Compound & Case & Method & Remark & Result \\
\hline
bare ruthenium(0001) & bis(ethylcyclopentadienyl)ruthenium adsorbed on a full inhibitor layer of hexamethyldisilazane (bound by SiMe3(NHSiMe3) → Si2C6H18N* + ½ H2; 1.9 per nm²), simulation cell cross-section 1.57 nm² & r2SCAN+rVV10 & - & closest H···H contact between the adsorbed molecule and the inhibitor layer 2.18 Å; Ru height of the precursor above the pristine layer's top heavy atom 1.5 Å; Bader net charge of the adsorbate 0.00 e \\
surface dissociation step CH₃CH₂CH₃* + * → CH₃CH₂CH₂* + H* on Al/Rh-terminated RhAl(110) & - & optB88-vdW//rev-vdW-DF2 & not checked against measurements & energy of reaction with all species adsorbed separately 0.39 eV \\